{"formula": "V₂NbTa₄", "sg": "P2₁/m, No. 11", "xc": "WC", "density of states within about 0.4 eV of the Fermi level [states/eV per atom]": 1.419}
{"formula": "FePt6Pd", "sg": "P4/mmm", "xc": "BEEF-vdW", "density of states within about 0.4 eV of the Fermi level [states/eV per atom]": 1.074, "spin polarisation near the Fermi level [%]": -11.21, "largest spin moment on one atom [μB]": 3.220}
{"formula": "alpha-Pt₂Si", "case": "Ga-for-Pt substitution (Ga(Pt)), x_Ga = 6.25%", "xc": "GGA-PBEsol", "density of states within about 0.4 eV of the Fermi level [states/eV per atom]": 0.354}
{"formula": "CaAu2In", "sg": "Fm-3m", "case": "neutral Au-on-In antisite, 32-atom cell", "xc": "r2SCAN+SOC", "density of states within about 0.4 eV of the Fermi level [states/eV per atom]": 0.345}
{"formula": "Y₈GeP₃S₄", "sg": "R-3m, No. 166", "xc": "TM", "remark": "doubtful", "density of states within about 0.4 eV of the Fermi level [states/eV per atom]": 0.267}
{"formula": "Y₈MgS₄", "sg": "C2/m, No. 12", "case": "neutral Mg-on-Y antisite (Mg(Y)) (site 1 of 2), 26 atoms per supercell", "xc": "GGA-PBEsol", "remark": "doubtful: it relaxed to a cell whose proportions differ from the given one's by over 8%", "density of states within about 0.4 eV of the Fermi level [states/eV per atom]": 0.747}
{"formula": "Ir₅NbTa₄", "sg": "P4/mmm, No. 123", "xc": "GGA-PBEsol", "density of states within about 0.4 eV of the Fermi level [states/eV per atom]": 0.764}
{"formula": "WSn₃Se₈", "sg": "P-3m1, No. 164", "xc": "rSCAN", "density of states within about 0.4 eV of the Fermi level [states/eV per atom]": 0.415}
{"formula": "SrCuO2", "sg": "Cmcm", "xc": "GGA-PBEsol", "density of states within about 0.4 eV of the Fermi level [states/eV per atom]": 0.164}
{"formula": "NbZrHf₂N₄", "sg": "R-3m, No. 166", "case": "Pb-for-Zr substitution (Pb(Zr)), site fraction 1/4", "xc": "r2SCAN+SOC", "density of states within about 0.4 eV of the Fermi level [states/eV per atom]": 0.326}
{"formula": "RuLa₂N₃", "sg": "Immm, No. 71", "xc": "BLYP", "density of states within about 0.4 eV of the Fermi level [states/eV per atom]": 0.679}
{"formula": "Ag₃Pt₃Te₈", "sg": "R-3m, No. 166", "case": "neutral Pt interstitial (Ptᵢ), 28 atoms per supercell", "xc": "r²SCAN", "density of states within about 0.4 eV of the Fermi level [states/eV per atom]": 0.463}
{"formula": "Cu₂La₄O", "sg": "I4/mmm, No. 139", "xc": "HSE", "density of states within about 0.4 eV of the Fermi level [states/eV per atom]": 0.686}
{"formula": "GaCr₂C MAX phase", "xc": "r2SCAN+rVV10", "density of states within about 0.4 eV of the Fermi level [states/eV per atom]": 0.802}
{"formula": "GaNi₂Si", "sg": "P4/mmm, No. 123", "case": "Pd-for-Ni substitution (Pd(Ni)), site fraction 1/16", "xc": "DFT-LDA", "density of states within about 0.4 eV of the Fermi level [states/eV per atom]": 0.277}
{"formula": "In₃Se₄", "sg": "R-3m, No. 166", "xc": "optB86b-vdW", "density of states within about 0.4 eV of the Fermi level [states/eV per atom]": 0.186}
{"formula": "WP₂", "sg": "C2/m, No. 12", "xc": "DFT-LDA", "density of states within about 0.4 eV of the Fermi level [states/eV per atom]": 0.326}
{"formula": "Cu₂Y₂Te", "sg": "P-6m2, No. 187", "case": "Ni-for-Cu substitution (Ni(Cu)) (site 2 of 2), site fraction 1/12", "xc": "r²SCAN", "density of states within about 0.4 eV of the Fermi level [states/eV per atom]": 0.603}
{"formula": "Al₂Rh₃Fe", "sg": "P4/mmm, No. 123", "case": "Ni-for-Fe substitution (Ni(Fe)), site fraction 1/4", "xc": "DFT-LDA", "density of states within about 0.4 eV of the Fermi level [states/eV per atom]": 0.584, "spin polarisation near the Fermi level [%]": -42.71, "net spin moment of the cell [μB]": 13.46, "largest spin moment on one atom [μB]": 3.071}
{"formula": "Pd₁₃B₂", "sg": "P-1, No. 2", "case": "Cd-for-Pd substitution (Cd(Pd)) (site 6 of 7), site fraction 1/26", "xc": "r²SCAN", "density of states within about 0.4 eV of the Fermi level [states/eV per atom]": 0.728}
{"formula": "Sr2Pd4P3Sb", "sg": "P-4m2", "case": "neutral Sb interstitial, 30-atom cell", "xc": "GGA-PBEsol", "density of states within about 0.4 eV of the Fermi level [states/eV per atom]": 0.346}
{"formula": "Fe₂Ti₄As₃", "sg": "Amm2, No. 38", "xc": "DFT-LDA", "density of states within about 0.4 eV of the Fermi level [states/eV per atom]": 0.885, "spin polarisation near the Fermi level [%]": -15.03, "largest spin moment on one atom [μB]": 1.249}
{"formula": "Cr3Si-type Mo₃Si", "case": "In-for-Mo substitution (In(Mo)), site fraction 1/24", "xc": "HSE12s", "density of states within about 0.4 eV of the Fermi level [states/eV per atom]": 0.411}
{"formula": "Pd₅Ti₃", "sg": "P4/mmm, No. 123", "case": "Hf-for-Ti substitution (Hf(Ti)) (next to 9 Pd and 5 Ti), site fraction 1/12", "xc": "GGA-PBEsol", "density of states within about 0.4 eV of the Fermi level [states/eV per atom]": 0.736}
{"formula": "V3W4C2N5", "sg": "P3m1", "xc": "rev-vdW-DF2", "density of states within about 0.4 eV of the Fermi level [states/eV per atom]": 0.315}
{"formula": "VW7", "sg": "P4/mmm", "case": "neutral H interstitial, 32-atom cell", "xc": "r2SCAN+SOC", "density of states within about 0.4 eV of the Fermi level [states/eV per atom]": 0.361}
{"formula": "Al₅Zn₂Ta", "sg": "C2/m, No. 12", "case": "Ni-for-Zn substitution (Ni(Zn)), x_Ni = 12.5%", "xc": "HSE12+SOC", "density of states within about 0.4 eV of the Fermi level [states/eV per atom]": 0.285}
{"formula": "MnP-type PdSi", "case": "As-for-Si substitution (As(Si)), site fraction 1/16", "xc": "r²SCAN", "density of states within about 0.4 eV of the Fermi level [states/eV per atom]": 0.281}
{"formula": "CoIr₂Ru", "sg": "I-4m2, No. 119", "xc": "r2SCAN+rVV10", "density of states within about 0.4 eV of the Fermi level [states/eV per atom]": 1.171}
{"formula": "Al₂RuNb", "sg": "P4/mmm, No. 123", "case": "Cd-for-Al substitution (Cd(Al)), x_Cd = 25%", "xc": "HSE", "density of states within about 0.4 eV of the Fermi level [states/eV per atom]": 0.479}
{"formula": "Ti₇As₂S₂", "sg": "Imm2, No. 44", "xc": "GGA-PBEsol", "density of states within about 0.4 eV of the Fermi level [states/eV per atom]": 0.647}
{"formula": "BiCu₂O₄", "sg": "C2/c, No. 15", "xc": "r²SCAN", "density of states within about 0.4 eV of the Fermi level [states/eV per atom]": 0.296, "spin polarisation near the Fermi level [%]": 63.58, "largest spin moment on one atom [μB]": 0.328}